Calculations on Ge1 Ir1 Nb1 (space group #62) with r²SCAN yield an energy of formation of -0.59 eV per atom.
With r²SCAN, we obtain for Ga1 Mg1 Nd1 (space group #189) an energy of formation of -0.56 eV per atom.
With HSE, we obtain for Nb1 S8 Ta1 W2 (space group #25) an energy of formation of -1.02 eV per atom.
With r²SCAN+D4, we obtain for alpha-Bi2O2(SeO3) an energy of formation of -1.25 eV per atom. In the lab, Bi2O2(SeO3) (Aem2) shows a formation enthalpy of -884.5 kJ/mol (polycrystal, 298.15 K, decomposition equilibrium).
Calculations on As1 Be1 Zr2 (space group #11) with r²SCAN yield an energy of formation of -0.89 eV per atom.
With r²SCAN, we obtain for Fe3 Zr1 (space group #221) an energy of formation of 0.18 eV per atom.
With r²SCAN, we obtain for Ga1 Nb4 S8 (space group #216) an energy of formation of -1.20 eV per atom.
With HSE, we obtain for Ag2SiS3 (space group Cmc21) an energy of formation of -0.47 eV per atom.
With r²SCAN, we obtain for L21 Co2NbGa an energy of formation of -0.34 eV per atom.
Calculations on sodium lanthanum tungstate (NaLaW2O8) (space group #82) with HSE yield an energy of formation of -2.56 eV per atom.
Calculations on LaFeGe3 (space group I4mm) with r²SCAN yield an energy of formation of -0.45 eV per atom.
With r²SCAN, we obtain for HfNb5C6 (space group C2/m) an energy of formation of -0.72 eV per atom.
Calculations on Bi5 Na1 O18 Ta4 (space group #8) with r²SCAN yield an energy of formation of -2.31 eV per atom.
With r²SCAN+U, we obtain for Bi2 Ni1 O6 Tc1 (space group #15) an energy of formation of -1.45 eV per atom.
With r²SCAN, we obtain for Ag1 Cu1 Hg1 Sn1 Te4 (space group #82) an energy of formation of -0.19 eV per atom.
Calculations on AgCdAlTe3 (space group I-42d) with r²SCAN+rVV10 yield an energy of formation of -0.43 eV per atom.